AlMeCl2 adsorbed on α-cristobalite SiO2(101) with 2.4 OSiMe3 and 2.4 OH per nm², molecular adsorption, coverage 0.61 nm⁻²
functional: ωB97M-V//r2SCAN+rVV10
remark: not checked against measurements; distant slab atoms move, so it may depend on the cell's size; one of several forms of this termination; counts from the monomer, though the vapour can be largely dimers
adsorption energy (negative if bound): -1.50 eV

TiCp2Me2 adsorbed on bare Cu(111), coverage 1.14 per nm², intact
functional: r2SCAN+rVV10
remark: this method missed its lab check
adsorption energy (negative if bound): -0.98 eV

SiMe3(NHSiMe3) adsorbed on bare Si(100), with buckled dimers (p(2×2)), molecular adsorption, coverage 0.85 nm⁻²
functional: r2SCAN+rVV10
remark: this method missed its lab check; at best metastable, as a reacted form is lower in r2SCAN+rVV10
adsorption energy (negative if bound): -1.14 eV

MeNH2 adsorbed on bare Ge(100), with buckled dimers (p(2×2)), molecular adsorption, coverage 0.78 nm⁻²
functional: r2SCAN+rVV10
remark: this method missed its lab check
adsorption energy (negative if bound): -1.51 eV